B2GP-PLYP-D3(BJ)//ωB97X-D3(BJ) gives the gas-phase dissociative electron attachment e⁻ + Pt(CO)2(CNMe) → Pt(CO)(CNMe)⁻ + CO (CNMe: methyl isocyanide) (remark: not checked against measurements) a thermodynamic threshold (T = 0 K) of 0.33 eV.
CCSD(T)//ωB97X-D3(BJ) gives the gas-phase dissociative ionization e⁻ + SiH3(OtBu) → SiH3 + OtBu⁺ (rearranged) + 2 e⁻ (remark: not checked against measurements) a thermodynamic threshold (T = 0 K) of 10.72 eV.
PBE0-D3(BJ)//ωB97X-D3(BJ) gives the gas-phase dissociative electron attachment e⁻ + SnCl(OH)2 → Sn(OH)2⁻ + Cl (remark: not checked against measurements) a thermodynamic threshold (T = 0 K) of 1.35 eV.
PBE0-D3(BJ)//ωB97X-D3(BJ) predicts that the gas-phase ion-pair formation e⁻ + BMe2Br → BMeBr⁺ + CH3⁻ + e⁻ (remark: not checked against measurements) has a thermodynamic threshold (T = 0 K) of 11.13 eV.